Calculated properties

DFT-PBEsol run on HfTi₃P₂(100) [I4mm, tetragonal], 5.4 Å film finished: work function Φ = 3.74 eV
DFT (LDA) run on CrSi2-type tantalum digermanide(112̄0), 4.1 Å film finished: work function Φ = 4.77 eV
DFT-PBEsol run on Ta2S, Cl substituting for S in a sheet, 1 in 8 (remark: doubtful) finished: work function Φ = 4.49 eV
v2-sregTM run on Bi2AsTe [R-3m], (10-10) surface, 3.9 Å film finished: work function Φ = 4.73 eV
DFT (r2SCAN) run on FeCoPt(100) [Imm2, orthorhombic], 3.9 Å film finished: work function Φ = 4.55 eV
r²SCAN+D3(BJ)-ATM+SOC run on AuCu₅Sn₆(112̄0) [R3̄, rhombohedral], 10.8 Å film finished: work function Φ = 4.49 eV
DFT (r2SCAN) run on AgCuZn₂(100) [I4̄m2, tetragonal], 3.7 Å film finished: work function Φ = 4.23 eV
DFT-PBEsol run on Co3Pd, (0001) film, about 8 Å thick, with Ni for the outermost Pd finished: work function Φ = 5.08 eV